RPBE on rescaled r2SCAN geometries run on Pd2Si [P-62m], C trapped at a vacancy of Si, the lowest of the inequivalent Si sites, C next to 6 Pd, including the vacancy's formation, C taken from diamond, removed Si referred to the pure element (remark: not checked against measurements) finished: solution energy (without zero-point energy) = 4.13 eV
r2SCAN meta-GGA run on titanium interstitial in amorphous Si3N4, charge +2, Fermi level at mid-gap, mean over cells' lowest sites (remark: not checked against measurements; a learned potential made the glass; the guest binds to a flaw of the glass in some cells; charge or spin leaves the guest in some cells) finished: solution energy (against bulk Ti) = 0.25 eV, solution energy (against a free Ti atom) = -4.40 eV
r2SCAN meta-GGA run on RuAl [Pm-3m], Sb substitutional on Al (Sb_Al) (remark: not checked against measurements) finished: solution energy (against bulk Sb and bulk Al) = 1.02 eV
PBE0-D3(BJ) on r2SCAN+rVV10 geometries run on non-crystalline Y2Si2O7, one H2 molecule, at one cell's lowest site, centred 2.5 Å from the nearest atom of the undisturbed glass, closest contact H to O 2.17 Å (remark: not checked against measurements; a learned potential made the glass) finished: solution energy (from the free gas, negative if bound) = -0.22 eV